Computed values

With r²SCAN, we obtain for B3 Cr1 Ni1 in #63 a mean Bader charge on chromium atoms of 1.14 e, a mean Bader charge on nickel atoms of 0.26 e and a mean Bader charge on boron atoms of -0.47 e.
With r²SCAN, we obtain for As2 Ca1 Sn1 Zn1 in #36 a mean Bader charge on calcium atoms of 1.44 e, a mean Bader charge on zinc atoms of 0.53 e, a mean Bader charge on tin atoms of 0.47 e and a mean Bader charge on arsenic atoms of -1.22 e.
With r²SCAN, we obtain for Al1 B2 Ir5 Sc2 in #127 a mean Bader charge on scandium atoms of 1.67 e, a mean Bader charge on iridium atoms of -1.14 e, a mean Bader charge on aluminum atoms of 2.18 e and a mean Bader charge on boron atoms of 0.08 e.
With r²SCAN, we obtain for BaSn2Ge2 in I4/mmm a mean Bader charge on barium atoms of 1.28 e, a mean Bader charge on tin atoms of -0.14 e and a mean Bader charge on germanium atoms of -0.51 e.
With r²SCAN, we obtain for Co1 La6 Rh2 in #14 a mean Bader charge on lanthanum atoms of 0.88 e, a mean Bader charge on cobalt atoms of -1.50 e and a mean Bader charge on rhodium atoms of -1.88 e.
With r²SCAN, we obtain for zinc-blende CoN a mean Bader charge on cobalt atoms of 1.11 e and a mean Bader charge on nitrogen atoms of -1.11 e.
With r²SCAN, we obtain for Ca3 Co4 Ga2 in #12 a mean Bader charge on calcium atoms of 1.32 e, a mean Bader charge on cobalt atoms of -0.73 e and a mean Bader charge on gallium atoms of -0.51 e.
Calculations on Co3 Y1 Zr2 in #123 with r²SCAN yield a mean Bader charge on yttrium atoms of 1.44 e, a mean Bader charge on zirconium atoms of 1.36 e and a mean Bader charge on cobalt atoms of -1.39 e.